Computed values

Task: estimate the r2SCAN+rVV10 result for N-doped m-HfO2 (P21/c), 3.12% of anion sites substituted, with 1.56% compensating O vacancies (lattice-matched to the (001) plane of the polar phase at 0% biaxial strain, in its own lowest-energy orientation, Hf32O61N2 supercell).
Answer: mean Born effective charge of Hf 5.10 e, mean Born effective charge of N -3.07 e and mean Born effective charge of O -2.57 e